First-principles data

With rev-vdW-DF2 on r2SCAN+rVV10 geometries, we obtain for one Pb atom on free-standing monolayer 1H-MoS2 with O in place of one S of the upper face (remark: the same calculation in r2SCAN+rVV10 missed its lab check) a binding strength at the deepest site, measured from the isolated atom (positive if bound) of 1.37 eV, an energy at the top of the pass-through barrier, relative to the atom far from the sheet of 5.64 eV, an energy at the most stable site relative to an adatom on the pristine sheet of -0.20 eV and an energy change from an adatom on the pristine sheet to the transition state for crossing the sheet of 6.81 eV.

Calculations on the Cu-Cu pair (Cu on Mo's site) in Mo (molybdenum) (space group Im-3m) (supercell of 108 sites, pair 2.66 Å apart on sites 2.73 Å apart, no host atom adjacent to both) with PBEsol on rescaled r2SCAN geometries (remark: the same calculation in r2SCAN missed its lab check on indium's pairs in Cu and Ag) yield a binding energy (positive for attraction) of 0.213 eV.

Calculations on the Ti-C pair (Ti on Rh's site and interstitial C) in Rh (metallic rhodium) (space group Fm-3m) (supercell of 108 sites, pair distance 2.19 Å, 4 shared host neighbours, C with 5 neighbouring Rh) with r2SCAN (remark: not checked against measurements) yield a binding energy (positive for attraction) of -0.046 eV.

With HSE06+rVV10 on r2SCAN+rVV10 geometries, we obtain for single Cd atom on freestanding pristine monolayer HfS2 in the 1T phase (remark: the same calculation in r2SCAN+rVV10 missed its lab check) a binding strength at the deepest site, measured from the isolated atom (positive if bound) of 0.22 eV.

With rev-vdW-DF2 on r2SCAN+rVV10 geometries, we obtain for one Ru atom on free-standing pristine monolayer 1T-PtS2 (remark: the same calculation in r2SCAN+rVV10 missed its lab check; may not be converged; at its deepest site the atom has taken the place of one Pt, which it pushed off) a binding strength at the deepest site, measured from the isolated atom (positive if bound) of 4.63 eV.

With HSE06-D3(BJ) on r2SCAN+rVV10 geometries, we obtain for a single Br atom on pristine freestanding graphene (remark: barely checked against measurements; may not be converged) a BE at the most stable site (vs. gas-phase atom, positive if bound) of 0.58 eV and a deepest-site energy with respect to half a Br2 molecule of 0.57 eV.

With rev-vdW-DF2 on r2SCAN+rVV10 geometries, we obtain for one Cl atom on free-standing monolayer 1H-MoS2 with two S vacancies, one in each face and as close as they can be (remark: barely checked against measurements) a BE at the most stable site (vs. gas-phase atom, positive if bound) of 3.67 eV, a deepest-site energy with respect to half a Cl2 molecule of -2.25 eV and an energy relative to an adatom on the pristine sheet, at its deepest site of -2.68 eV.

With r2SCAN+rVV10, we obtain for a single Mn atom on unsupported pristine trigonal-prismatic (1H) monolayer WSe2 at 2% equibiaxial tensile strain (remark: this method missed its lab check) a binding strength at the deepest site, measured from the isolated atom (positive if bound) of 0.72 eV, an energy at the top of the pass-through barrier, relative to the atom far from the sheet of 0.37 eV, a most favorable site energy measured from bulk manganese of 2.73 eV and an energy change on moving one Mn atom from the bulk to the transition state for crossing the sheet of 3.83 eV.

With r2SCAN, we obtain for the Ti-Cl pair (Ti on Ru's site and Cl off-centre on a vacant Ru site) in Ru (space group P63/mmc) (96-site supercell, 3.50 Å apart, on lattice sites 3.79 Å apart, sharing 2 host neighbours, Cl beside 3 Ru) (remark: this method missed its lab check on indium's pairs in Cu and Ag; may include binding to the vacancy beside Cl) a binding energy (positive for attraction) of -0.055 eV.

Calculations on one Cs atom on suspended single-layer 1H-WSe2 with a vacancy cluster of one W plus three nearest-neighbour Se atoms, cut from the top face with HSE06+rVV10 on r2SCAN+rVV10 geometries (remark: the same calculation in r2SCAN+rVV10 missed its lab check) yield a binding strength at the deepest site, measured from the isolated atom (positive if bound) of 2.95 eV and an energy at the most stable site relative to an adatom on the pristine sheet of -1.54 eV.

Calculations on Zr adatom on free-standing h-BN monolayer containing a four-atom nanopore (one N and its three nearest neighbours) with one H attached to each of its 6 rim atoms with RPBE on r2SCAN+rVV10 geometries (remark: the same calculation in r2SCAN+rVV10 missed its lab check) yield a binding strength at the deepest site, measured from the isolated atom (positive if bound) of 0.56 eV, an energy at the top of the pass-through barrier, relative to the atom far from the sheet of 0.57 eV, an energy at the most stable site relative to an adatom on the pristine sheet of -0.10 eV and an energy change from an adatom on the pristine sheet to the transition state for crossing the sheet of 1.03 eV.

With PBEsol on rescaled r2SCAN geometries, we obtain for the C-H pair (C off-centre on a vacant Ni site and interstitial H) in NiSi (nickel monosilicide) (space group Pnma) (MnP prototype, 96-site supercell, pair distance 2.57 Å, 1 common host neighbour, C coordinated by 4 Si and 1 Ni, H by 2 Ni and 2 Si) (remark: not checked against measurements; may include binding to the vacancy beside C; the interaction reaches far, so further shells and periodic images may matter) a binding energy (positive for attraction) of 0.034 eV.

Calculations on Zn adatom on free-standing 1L 1H-WSe2 with one top-face Se atom exchanged for O with rev-vdW-DF2 on r2SCAN+rVV10 geometries (remark: the same calculation in r2SCAN+rVV10 missed its lab check) yield a binding strength at the deepest site, measured from the isolated atom (positive if bound) of 0.27 eV, an energy at the top of the pass-through barrier, relative to the atom far from the sheet of 4.29 eV, an energy at the most stable site relative to an adatom on the pristine sheet of -0.12 eV and an energy change from an adatom on the pristine sheet to the transition state for crossing the sheet of 4.44 eV.

Calculations on Re adatom on free-standing 1L 1H-WS2 with one top-face S atom exchanged for O with r2SCAN+rVV10 (remark: this method missed its lab check; a lower state that displaces an atom of the sheet isn't counted) yield a binding strength at the deepest site, measured from the isolated atom (positive if bound) of 2.48 eV, a most favorable site energy measured from bulk rhenium of 5.47 eV and an energy at the most stable site relative to an adatom on the pristine sheet of -1.34 eV.